Calculated properties

Li2CuO2 (C2/m), Mg substituting for Li, 1 in 12 / DFT-PBEsol / D(E) averaged from about 0.4 eV below to about 0.4 eV above E_F: 0.209 states/eV per atom / spin polarisation of the electronic states near the Fermi level: -67.28 % / cell spin magnetic moment: 4.999 μ_B / largest on-site spin moment: 0.517 μ_B
RuCo2Ag(11-20) surface (P3m1), film thickness 6.6 Å / r2SCAN+rVV10 / D(E) averaged from about 0.2 eV below to about 0.2 eV above E_F: 0.863 states/eV per atom / spin polarisation of the electronic states near the Fermi level: -31.24 % / largest on-site spin moment: 2.144 μ_B
LaScC (Pmmn), Y incorporated on the La sublattice (Y_La), 1/12 substitution / DFT-PBEsol / energy of substitution: -0.19 eV
MgZnSe2 (Pmn21), Al substituting for Zn, 12.5% Al / DFT-HSE06 / calculated largest E_g near the Fermi energy: 2.796 eV / calculated HOMO-LUMO gap: 0.000 eV
HfGaAl (P4/nmm), (100) surface, 3.8 Å film / DFT-PBEsol (remark: doubtful) / D(E) averaged from about 0.2 eV below to about 0.2 eV above E_F: 0.973 states/eV per atom
Sc3Cu4Sn2 (P31m), neutral Sn-on-Sc antisite defect (Sn_Sc), 27-atom simulation cell, with respect to the elemental phases / PET-OMAD-S (machine-learned potential) / ΔE_f: 1.77 eV
CaPt2Ga2 (P4/nmm), (100) surface, 8.2 Å film / DFT-HSE06 / calculated bandgap: 0.00 eV
RuPt (C2/m), Ni incorporated on the Pt sublattice (Ni_Pt), 1/18 substitution / DFT-PBEsol / energy of substitution: 0.06 eV
BaCoSO (P21/m), La substituting for Ba, 1 in 8 / DFT-r2SCAN / cell spin magnetic moment: 1 μ_B / largest on-site spin moment: 2.273 μ_B
CaLa2Zn(001) surface (Immm), film thickness 12.3 Å / DFT-r2SCAN / workfunction: 2.55 eV
GeS2 (Fdd2), Bi incorporated on the S sublattice (Bi_S) (site 2 of 3), 1/24 substitution / HISS / calculated HOMO-LUMO gap: 1.661 eV / cell spin magnetic moment: 1 μ_B / largest on-site spin moment: 0.362 μ_B
Mg4ZrZn5 (P4/mmm), (110) surface, 9.1 Å film / DFT-HSE06 / D(E) averaged from about 0.2 eV below to about 0.2 eV above E_F: 0.360 states/eV per atom
LaPdGaAl (R3m) / DFT-PBEsol / bulk modulus K: 86 GPa
Zn2SnSe3S (Cm) / DFT-r2SCAN / directionally averaged hole effective mass (harmonic mean): 0.358 m0 / median energy of optical transitions: 5.394 eV / energy of mixing ΔE_mix (reference states: Zn2SnSe4 and Zn2SnS4, both in space group P-42m): 3.578 meV per atom
CuIn2Se3Cl (P1), neutral In vacancy (V_In) (site 2 of 2), calculated in a cell of 35 atoms / r2SCAN+rVV10 / cell spin magnetic moment: 1 μ_B / largest on-site spin moment: 0.268 μ_B
CaPd2Sn, film, in (001) orientation,, thickness t ≈ 11 Å (ordered-cell indices), Mg substitution at the outermost Ca sites / DFT-r2SCAN / workfunction: 3.98 eV
Mg2Hg2ZnS5 (Cm), neutral Hg-on-S antisite defect (Hg_S) (next to 1 Hg and 3 Mg), 30-atom simulation cell, with respect to the elemental phases / DFT (LDA) (remark: doubtful: it includes the strain energy of another functional's geometry) / ΔE_f: 3.72 eV
Pd2NiAu3Sn6 (C2/m) / DFT-r2SCAN / atomic volume: 20.7 Å³/atom
CdSnZnO3 (P21/m), neutral Zn-on-Cd antisite defect (Zn_Cd), 24-atom simulation cell, with respect to the elemental phases / optB88-vdW (remark: doubtful: it includes the strain energy of another functional's geometry) / ΔE_f: -0.22 eV
TaNb2O6(100) surface (P42/mnm), film thickness 9.8 Å / PBEsol+DMFT / largest long-lived d-shell local moment in the paramagnetic state: 0.075 μ_B / max. d-shell μ_inst: 1.441 μ_B
Pd2AuBi4 (R-3m) / MACE-MPA-0 (machine-learned potential) / atomic volume: 25.8 Å³/atom
BiInTe3 (P21/m), 2D slab, thickness of 2 layers / r2SCAN+D3(BJ) / CBM depth below vacuum: 4.62 eV
GaAl2BAs4 (Pmm2), Si incorporated on the Ga sublattice (Si_Ga), 1/4 substitution / OFR2 (remark: doubtful: it includes the strain energy of another functional's geometry) / energy of substitution: 1.51 eV
Li2NbO3 (C2/m), In incorporated on the Nb sublattice (In_Nb), 1/6 substitution / DFT-HSE06 / lattice constant a: 5.249 angstrom / b lattice parameter: 8.917 angstrom / c-axis length: 5.259 angstrom / mean distance between the dopant and its 6 nearest neighbours: 2.153 angstrom / relative change in mean atomic volume: 2.011 %